Simulation summary

| Compound | Case | Method | Remark | Result |
|---|---|---|---|---|
| am-InGaZnO4 | O atom (bonded to 1 In, 1 Ga and 1 Zn; 3.14 Å from the defect) at an O vacancy (charge 0; the missing O was bonded to 1 In, 1 Ga and 1 Zn; nearest metals Zn at 1.6 Å, Ga at 1.9 Å, In at 1.9 Å, Ga at 2.6 Å and Ga at 3.0 Å) | LAK on r2SCAN geometries | such values missed their lab check; a learned potential made the glass | C_Q (e²qQ/h) of ¹⁷O 5.16 MHz |
| amorphous SiO2 with 4.1 OH per nm² | (cyclopentadienyl)tris(dimethylamido)hafnium adsorbed on a full inhibitor layer of acetic acid (bound by AcOH + OH* → C2H3O2* + H2O; 3.4 per nm²), 1.45 nm² cell | transition-state theory on r2SCAN+rVV10 | not checked against measurements; one patch of a glass that a learned potential made; the slab has a lower form; with estimated vibrations | Arrhenius parameter E_a of molecular desorption at 250 °C 0.68 eV; log10 of the pre-exponential factor for molecular desorption in s⁻¹ at 250 °C 19.1; lg(k_des/s⁻¹), molecular desorption, T = 150 °C 11.0; lg(k_des/s⁻¹), molecular desorption, T = 250 °C 12.6 |